AlGaNAs (Pmm2) (+1.5% (001) biaxial strain) was studied in PBE, where its longest As–neighbour distance in the first coordination sphere equals 2.416 angstrom and its out-of-plane strain normal to (001) equals -1.815 %.
Within rev-vdW-DF2, AlB5As6 (Pm) (+2% (100) biaxial strain) is found to have a longest As–neighbour distance in the first coordination sphere of 2.413 angstrom and an out-of-plane strain normal to (100) of -0.750 %.